First-principles data

crystal & case & method & remark & Ead (negative values indicate attraction to the surface) [eV] \\
\hline
AlMe3 adsorbed on α-cristobalite SiO2(101) with 4.9 OCH3 per nm² & coverage 0.61 × 10¹⁴ cm⁻², molecular state & RPA+rSE@PBEsol//r2SCAN+rVV10 & not checked against measurements; counts from the monomer, though the vapour can be largely dimers; at best metastable, as a reacted form is lower in r2SCAN+rVV10 & -1.03 \\